## Cu(Co) solid solution
r2SCAN meta-GGA results
slope of SFE versus solute concentration: 5.640 mJ/m² per at.%
SF energy of the undoped metal: 51.074 mJ/m²
volume change per solute atom: 0.419 Å^3

## Ru(Tl) solid solution
r2SCAN meta-GGA results
slope of SFE versus solute concentration: -49.350 mJ/m² per at.%
SF energy of the undoped metal: 702.062 mJ/m²
volume change per solute atom: 7.403 Å^3